Simulation summary

[PBEsol on r²SCAN+rVV10 geometries] a free-standing (101) film of 5 cation layers cut from tetragonal (P42/nmc) HfO2, indexed on a 3.6 × 3.6 × 5.2 Å cell, with 5 H2O taken up on each face per 45 Å² cell (remark: not checked against measurements; it may have no barrier to the lower form; only metastable): energy relative to the bulk monoclinic (P21/c) phase and free H2O at 0 K = -40.3 meV per cation